{"compound": "clean Al(111) surface after uptake of 10.9 S atoms/nm²", "system": "periodic surface cell, 0.83 nm² in area", "method": "r²SCAN+rVV10", "remark": "a rebuilt layer, which a real surface needn't reach; from a provisional projection", "mean ICOHP before the modification step for the back bonds to aluminum that remain intact, at a lifted surface aluminum atom bonded to 3 of the added sulfur atoms [eV]": -2.21, "average ICOHP per intact back bond to Al on the modified surface (raised surface Al coordinated by 3 added S) [eV]": -4.46}